DFT results

With PBE, we obtain for NbSe2 [P63/mmc] a density of states within about 0.4 eV of the Fermi energy of 0.598 states/eV per atom. Calculations on a neutral vacancy on the vanadium sublattice in hexagonal VMoS4 [No. 187] (24 atoms per supercell, pure elements as reference) with LDA (remark: doubtful: it includes the strain energy of another functional's geometry) yield a defect formation enthalpy ΔHf of 5.38 eV. With PBEsol, we obtain for a neutral S-on-W antisite defect (site 3 of 3) in trigonal W3TaS4Se4 [No. 156] (36 atoms per supercell, pure elements as reference) (remark: doubtful: it includes the strain energy of another functional's geometry) a defect formation enthalpy ΔHf of 4.81 eV. With LDA, we obtain for a (100)-oriented surface of monoclinic SnPbTl2Te4 [No. 12] (7.4 Å slab) an electron work function of 4.59 eV.